DFT results

compound  functional  remark  result
a-In–Sn–O (21.4 at.% In, 15.5 at.% Sn and 63.1 at.% O)  r²SCAN  a learned potential made the glass  static dielectric constant ε_0 15.5
a-Hf–Ta–O (21.2 at.% Hf, 10.4 at.% Ta and 68.4 at.% O)  r²SCAN  a learned potential made the glass  static dielectric constant ε_0 18.4
amorphous Al52Ba25P23 oxide  r²SCAN+rVV10  a learned potential made the glass  dens. 3.607 g/cm3; elastic modulus 58.0 GPa; mean number of nearest neighbours around a cation 5.13; mean nearest-neighbour bond distance 2.154 Å; E_form -3.10 eV per atom
a-Hf–Zr–La–Nb–O (10.4 at.% Hf, 9.7 at.% Zr, 7 at.% La, 6.4 at.% Nb and 66.6 at.% O)  r²SCAN+rVV10  a learned potential made the glass  dens. 6.583 g/cm3; elastic modulus 110 GPa; mean number of nearest neighbours around a cation 6.30; mean nearest-neighbour bond distance 2.178 Å; E_form -3.55 eV per atom
amorphous Ge20Se55Te25  r²SCAN with HSE06's shift  a learned potential made the glass; this method failed a lab check: Tauc gap, between like materials  theoretical Tauc optical gap 1.23 eV
a-GeSbSe (atomic ratio Ge:Sb:Se = 15:54:31)  r²SCAN with HSE06's shift  a learned potential made the glass  index of refraction at 1550 nm 5.000
amorphous Ge21Te79  r²SCAN with HSE06's shift  a learned potential made the glass  index of refraction at 1550 nm 4.522
a-SbTeSe (atomic ratio Sb:Te:Se = 36:42:22)  r²SCAN+rVV10  a learned potential made the glass  dens. 5.606 g/cm3; elastic modulus 19.8 GPa; mean coordination number 2.58; mean nearest-neighbour bond distance 2.802 Å; E_form -0.0633 eV per atom
a-Zr–La–O–N (35.1 at.% Zr, 3.1 at.% La, 35.9 at.% O and 26 at.% N)  r²SCAN with HSE06's shift  a learned potential made the glass  theoretical Tauc optical gap 3.16 eV; index of refraction at 633 nm 2.515
FeGaB metallic glass (atomic ratio Fe:Ga:B = 73:7:20)  r²SCAN  a learned potential made the glass  dens. 7.380 g/cm3; mean coordination number 12.0; mean nearest-neighbour bond distance 2.477 Å; E_form 0.00661 eV per atom
a-GeSe (atomic ratio Ge:Se = 42:58)  r²SCAN with HSE06's shift  a learned potential made the glass; this method failed a lab check: Tauc gap, between like materials  theoretical Tauc optical gap 1.28 eV
amorphous Y52Zr48 oxide  r²SCAN+rVV10  a learned potential made the glass  dens. 5.287 g/cm3; elastic modulus 122 GPa; mean number of nearest neighbours around a cation 6.32; mean nearest-neighbour bond distance 2.216 Å; E_form -3.76 eV per atom
amorphous Si67Ti20Li13 oxide  r²SCAN  a learned potential made the glass  static dielectric constant ε_0 5.86
amorphous Al40Hf36Nb24 oxide  r²SCAN with HSE06's shift  a learned potential made the glass  theoretical Tauc optical gap 4.24 eV; index of refraction at 633 nm 2.007
a-Ta–Si–O (21.4 at.% Ta, 8.3 at.% Si and 70.2 at.% O)  r²SCAN with HSE06's shift  a learned potential made the glass  theoretical Tauc optical gap 4.94 eV; index of refraction at 633 nm 1.914
a-Si–Al–Hf–O (12.7 at.% Si, 12.4 at.% Al, 10.3 at.% Hf and 64.6 at.% O)  r²SCAN  a learned potential made the glass  static dielectric constant ε_0 9.43
a-Si–Al–P–O (18.7 at.% Si, 11.8 at.% Al, 4.2 at.% P and 65.4 at.% O)  r²SCAN with HSE06's shift  a learned potential made the glass  theoretical Tauc optical gap 6.79 eV; index of refraction at 633 nm 1.513
a-GeTeSe (atomic ratio Ge:Te:Se = 19:26.7:54.3)  a learned potential  -  dens. 4.489 g/cm3; total atom concentration 29.79 atoms/nm³; mean coordination number 2.404
a-SbTeS (atomic ratio Sb:Te:S = 46:29:25)  r²SCAN+rVV10  a learned potential made the glass  dens. 5.282 g/cm3; elastic modulus 21.3 GPa; mean coordination number 2.61; mean nearest-neighbour bond distance 2.742 Å; E_form -0.0681 eV per atom
amorphous Hf27Al26Ti24Si23 oxide  r²SCAN+rVV10  a learned potential made the glass  dens. 5.032 g/cm3; elastic modulus 122 GPa; mean number of nearest neighbours around a cation 5.13; mean nearest-neighbour bond distance 1.908 Å; E_form -3.30 eV per atom
a-Al–Si–O–N (22.7 at.% Al, 17.8 at.% Si, 39.3 at.% O and 20.2 at.% N)  HSE  a learned potential made the glass  theoretical E_g including tail states 4.31 eV
a-La–Zr–O (21.8 at.% La, 15.2 at.% Zr and 63 at.% O)  r²SCAN with HSE06's shift  a learned potential made the glass  theoretical Tauc optical gap 5.23 eV; index of refraction at 633 nm 2.096
a-Ta–Hf–Lu–Y–O (10.8 at.% Ta, 9.5 at.% Hf, 9.5 at.% Lu, 4.1 at.% Y and 66.2 at.% O)  r²SCAN  a learned potential made the glass  static dielectric constant ε_0 17.0
a-GeAsTe (atomic ratio Ge:As:Te = 8:27:65)  r²SCAN+D3  a learned potential made the glass  theoretical E_gap (excl. tail states) 1.00 eV